{"formula": "carbon at a Σ5 (001) twist boundary in body-centered cubic molybdenum", "case": "interstitial site, solute coverage 1.01 atoms/nm²", "xc": "r2SCAN", "smallest distance between an carbon atom and any molybdenum atom [Å]": 2.12, "carbon solute charge by Bader partitioning [e]": -1.51, "extra boundary-normal displacement of the grains compared with the clean boundary (positive = expansion) [Å]": 0.05}
{"formula": "surface dissociation step Al(CH₃)ClF* + * → Al(CH₃)F* + Cl* on Al/Ir-terminated IrAl(110)", "xc": "rev-vdW-DF2", "remark": "this method missed its lab check", "transition-state energy relative to the adsorbed reactant [eV]": 0.33, "apparent activation barrier, referenced to the gas-phase reactant [eV]": -1.74}
{"formula": "ZnTe", "case": "silicon at the zinc position (SiZn)", "xc": "r2SCAN+rVV10 with HSE06 band edges", "highest stable charge state [e]": 2}
{"formula": "gas-phase dissociation Mo(MeCp)(CO)2 → Mo(MeCp)(CO) + CO", "xc": "r2SCAN-D4//ωB97X-D3(BJ)", "remark": "not checked against measurements; a ground state's spin is unsure", "bond dissociation energy (BDE) at 0 K [eV]": 2.38}